Simulation summary

We ran optPBE-vdW on triclinic HfGe3O8 (P-1, triclinic) (P-1 configuration, 41% heteroatomic pairs) (remark: doubtful: it includes the strain energy of another functional's geometry) and found that its energy relative to the P2 order is -1.005 meV/atom.